Simulation summary

When a free-standing rutile (P42/mnm) TiO<sub>2</sub>(110) slab with 6 cation layers ((2×1) surface supercell, unpassivated, 1 Sr_Ti + 1 V_O per 38 Å², dopants in the central layers) is calculated with PBEsol on r²SCAN+rVV10 geometries (remark: not checked against measurements), the solution energy (taking up rock-salt SrO and giving off rutile TiO2) is 0.856 eV per Sr and the unsigned change in vacuum-level step relative to the undoped film is 0.47 eV. We ran LDA on r²SCAN+rVV10 geometries on a Pca2_1 Hf<sub>0.5</sub>Zr<sub>0.5</sub>O<sub>2</sub> (010) slab in vacuum (6 cation layers) (polar axis c, Hf and Zr in alternate planes, 2×1 cell, bare, doped with 1 Sr for Hf and 1 O vacancy per 53 Å² cell, dopants in the outermost cation layer) (remark: not checked against measurements) and found that its E<sub>sol</sub> (from rock-salt SrO, releasing m-HfO<sub>2</sub>) is -1.194 eV per Sr and its change in E<sub>vac</sub>(dopant side) − E<sub>vac</sub>(far side) due to doping is -1.41 eV.